DFT results

At the HSE06-D3(BJ)//r²SCAN+rVV10 level, the reaction N-H* + Ge2H6 → N-GeH3* + GeH4 on amorphous Si₃N₄ with 4.3×10¹⁴ cm⁻² NH₂ and 4.3×10¹⁴ cm⁻² NH (1.16 nm² cell) (remark: not checked against measurements; its edge-sharing tetrahedra may be unusually reactive; one patch of a glass that a learned potential made; the slab has a lower form) shows a reaction energy (from the separated reactants to the adsorbed products) of -0.37 eV, a reaction energy (from the separated reactants to the separated products) of 0.04 eV and a desorption energy of the gaseous product of 0.41 eV.
At the optB88-vdW//rev-vdW-DF2 level, the reaction CH3C(O)CHC(CH2)O* → CH3C(O)CHCCH2* + O* on Al/Sc-terminated Al3Sc(111) (remark: not checked against measurements) shows a reaction energy (each species adsorbed separately) of -1.48 eV.
At the RPBE//rev-vdW-DF2 level, the splitting of surface-bound SiIN(C(CH₃)(NCH(CH₃)₂))(CH(CH₃)₂) into surface-bound SiI and N,N'-diisopropylacetamidinate fragments on the Si-terminated (111) face of NiSi₂ (iPr-amd: N,N'-diisopropylacetamidinate) (remark: not checked against measurements) shows a reaction energy (each species adsorbed separately) of -0.21 eV.
According to RPBE//rev-vdW-DF2, CH₂C(CH₂)N(a) → CH₂CN(a) + CH₂(a) on the copper (111) surface (remark: not checked against measurements) has a reaction energy (each species adsorbed separately) of 0.62 eV.
According to r²SCAN+rVV10, the reaction [C2H3O2]* + Zr(NMe2)4 → NMe2* + [C2H3O2]Zr(NMe2)3* (Zr(NMe2)4 = tetrakis(dimethylamido)zirconium) at a full inhibitor layer of acetic acid (bound by AcOH → C2H3O2* + ½ H2; 5.6 per nm²), less one molecule per cell, on bare TiN(100) (1.78 nm² cell) (remark: not checked against measurements) has a reaction energy (from the separated reactants to the adsorbed products) of -0.64 eV.
At the r²SCAN+rVV10 level, the reaction OH* + toluidine → C7H8N* + H2O (toluidine = p-toluidine) on a-SiO₂ with an OH site density of 4.1 sites/nm² (1.45 nm² cell) (remark: not checked against measurements; one patch of a glass that a learned potential made; the slab has a lower form) shows a reaction energy (from the separated reactants to the adsorbed products) of -0.48 eV, a reaction energy (from the separated reactants to the separated products) of 0.06 eV and a desorption energy of the gaseous product of 0.53 eV.
At the RPBE//rev-vdW-DF2 level, the reaction H2* + Cl* → HCl* + H* on Mo/N-terminated β-Mo2N(001) (remark: not checked against measurements) shows a reaction energy (each species adsorbed separately) of 1.54 eV.
At the RPBE//r²SCAN+rVV10 level, the reaction nPrCOOH → C4H7O* + O* + H* (in which further bonds part too; nPrCOOH = butanoic acid) on clean W(110) (1.13 nm² cell) (remark: not checked against measurements; other bonds change too) shows a reaction energy (from the separated reactants to the adsorbed products, with the surface annealed) of -3.06 eV.